formula, space group, method, enthalpy of formation [eV atom⁻¹]
Ti2Cu2In, P4/mbm, r²SCAN, -0.19
YbNbN2, R-3m, r²SCAN, -1.56
NaBeAs, P63/mmc, HSE06, -0.48
K2PdAs2, Cmcm, r²SCAN, -0.62
AcRu3Si2, P6/mmm, r²SCAN, -0.65
Pb3Bi2Se6, R-3m, r²SCAN+rVV10, -0.56
Ta2BSe2, P63/mmc, r²SCAN+D4, -0.63
In2VO5, Pnma, r²SCAN, -2.14
NaSn2As2, P63/mmc, r²SCAN+rVV10, -0.31
TcRuOs7C, P3m1, r²SCAN, 0.04
Bi2ScO4I, P4/mmm, r²SCAN, -1.97
SrTh2N2F4, I4/mmm, r²SCAN, -3.50
Li2NiOs3Si2, P-4m2, r²SCAN, -0.19
Sr4As2O, I4/mmm, r²SCAN+rVV10, -1.88
Nowotny phase Mo5Si3C, -, r²SCAN, -0.32
Pt2CuGe3, P-4m2, r²SCAN, -0.23